Simulation summary

K₃SbTe₄ (space group I-43m, No. 217) by r2SCAN -> hole eff. mass (directional harmonic avg.) 0.901 m_0
Rb₂NaRhBr₆ (space group P-3m1, No. 164) by r2SCAN -> hole eff. mass (directional harmonic avg.) 3.348 m_0
SrLaF₅ (space group C2/c, No. 15) by HISS+SOC (remark: doubtful) -> hole eff. mass (directional harmonic avg.) 2.277 m_0
AgLi₂LaP₂ (space group P-3m1, No. 164) by MGGAC -> hole eff. mass (directional harmonic avg.) 0.486 m_0